Simulation summary

When Na$_2$PtO$_2$ in Immm is calculated with G₀W₀@r2SCAN (with r2SCAN's spin-orbit coupling added), the calculated E$_g$^dir (G0W0+SOC) is 3.73 eV and the calculated difference between the direct and fundamental band gaps (G0W0+SOC) is 0.17 eV.

We ran r2SCAN+rVV10 on CsZnAs in C2/m and found that its calculated Kane energy at the minimum direct band gap is 0.00 eV.